First-principles data

* HfO$_{2}$(-111) (monoclinic, clean surface), one impact of a neutral 25 eV Kr atom, normal incidence (θ = 0°), target point 0.1 Å from the highest Hf atom, passing 1.69 Å from O at top level and 0.10 Å from Hf 0.9 Å beneath the top, slab held at 0 K: r2SCAN molecular dynamics (remark: one trajectory, not a mean) Kr projectile depth at deepest penetration (from the topmost host atom, positive downward) -0.68 angstrom, closest approach d$_{min}$ of the incident particle to any Hf atom 1.71 angstrom, closest approach d$_{min}$ of the incident particle to any O atom 2.15 angstrom